DFT results

monolayer WSSe stacked on monolayer MoTe₂ | HSE06 with r2SCAN's spin-orbit shift | calculated lower sheet's gap 1.367 eV | calculated upper sheet's gap 1.904 eV
WSi2N4 on HfSe2 | HSE06 with r2SCAN's spin-orbit shift | calculated lower sheet's gap 1.132 eV | calculated upper sheet's gap 2.730 eV